Calculated properties

Compound	Space group	Case	Functional	Remark	Result	expt.
rhombohedral KWF7	R3	-	r²SCAN	-	theoretical bandgap 4.9 eV	-
monoclinic Ca2Pt2Sn	C2/c	-	r²SCAN	-	magnetization M 0.0 μB/atom	-
monoclinic MnCO3	P2/c	-	r2SCAN+U+rVV10	-	heat of formation -1.8 eV atom⁻¹	MnCO3 (R-3c): formation enthalpy = -213.9 kcal/mol (crystalline)
rhombohedral Cs2SbBr6	R-3m	-	r²SCAN	-	heat of formation -1.3 eV atom⁻¹	Cs2SbBr6 (I41/amd): formation enthalpy = -268.3 kcal/mol (298 K)
monoclinic Li2IrO4	P2/c	-	r²SCAN	-	magnetization M 0.0 μB/atom	-
monoclinic Gd3NCl6	Cm	-	r2SCAN+rVV10	the magnetic order is undecided	magnetization M 0.7 μB/atom	-
triclinic Au2V2F15	P-1	-	r2SCAN+U	-	highest magnetic moment on any atom 0.49 Bohr magnetons; magnetic polarization J 0.00 T; min(E_non-FM) − EFM -21 meV per magnetic atom	-
hexagonal Th3Ir2AgGa3	P-62m	-	r²SCAN	-	theoretical bandgap 0.0 eV	-
Th2N2Te	I4/mmm	-	r2SCAN+rVV10	-	theoretical Eg (direct) 1.98 eV	-
monoclinic FeMoO4	P2/c	-	r2SCAN+U	-	theoretical Eg (direct) 1.15 eV	-
scheelite-type NaBiW2O8	I-4	-	r²SCAN	-	atomic volume 13 A^3/atom	-
Ba2SrCl6	Immm	-	HSE	-	theoretical bandgap 6.8 eV	-
orthorhombic KAgTe	Pnma	-	r2SCAN+rVV10	-	heat of formation -0.7 eV atom⁻¹	-
2H-BaMnO3	P63/mmc	-	PBE+U	-	theoretical Eg (direct) 2.17 eV	-
rhombohedral NbSeBr	R3m	-	HSE	-	theoretical Eg (direct) 1.18 eV	-
hexagonal Zr2FeNiSi2	P-62m	spin polarization neglected	r²SCAN	-	atomic volume 15 A^3/atom	-
monoclinic LiCaGaN2	P21/c	-	r²SCAN	-	heat of formation -0.9 eV atom⁻¹	-
orthorhombic Nb2RuSi	Cmmm	-	r²SCAN	-	heat of formation -0.2 eV atom⁻¹	-
hexagonal RbBeP	P63/mmc	-	HSE	-	magnetization M 0.0 μB/atom	-
rhombohedral ZrTa4C5	R-3m	-	r²SCAN	-	atomic volume 11 A^3/atom	-
orthorhombic K2PdTe2	Immm	-	HSE	-	theoretical Eg (direct) 1.91 eV	-
cubic LiCoNiSn	F-43m	-	r²SCAN	-	magnetization M 0.0 μB/atom	-
YPaO4	I41/amd	-	r2SCAN+rVV10	-	magnetization M 0.0 μB/atom	-
hexagonal Lu3PtAg2Al3	P-62m	-	r²SCAN	-	atomic volume 20 A^3/atom	-
monoclinic PtTeCl	P21/c	-	r2SCAN+rVV10	-	magnetization M 0.0 μB/atom	-
rocksalt BaO	Fm-3m	-	GGA-PBE	-	D_calc 5.88 g cm⁻³; energy above the convex hull of competing phases -1107 meV atom⁻¹; crystal binding energy relative to isolated atoms 5.02 eV atom⁻¹	density = 5.992 g/cm³ (rock salt, 298 K, X-ray density), cohesive energy = 983 kJ/mol (298 K, standard enthalpy of atomisation)
monoclinic Na2ZnCo2O5	C2/m	-	a learned potential, on a structure that the potential relaxed and DFT didn't	-	volume after relaxation with a machine-learning interatomic potential instead of DFT 9.32 A^3/atom; MLIP formation energy (MLIP-relaxed structure, no DFT relaxation) -1.612 eV atom⁻¹; machine-learned force field energy above the hull of competing phases (MLFF-optimised geometry, not optimised by DFT) 36 meV atom⁻¹	-
tetragonal Cu2ThO4	I41/a	-	r²SCAN	-	maximum altermagnetic splitting ΔE_max 0.26 eV; mean altermagnetic spin-splitting energy ⟨ΔE⟩ 0.053 eV; energy of the lowest non-altermagnetic order relative to the lowest altermagnetic order 4.5 meV per magnetic atom	-
HgBr2	Cmc21	-	HSE	-	theoretical Eg (direct) 3.33 eV	band gap = 3.5 eV
monoclinic Ba2Cd(CN)6	C2	-	r²SCAN	-	magnetization M 0.0 μB/atom	-
BaCd2As2	I4/mmm	-	r²SCAN	-	D_calc 6.39 g cm⁻³; crystal binding energy relative to isolated atoms 2.73 eV atom⁻¹	-
hexagonal UPtAs	P63/mmc	-	r²SCAN	-	magnetization M 0.0 μB/atom	-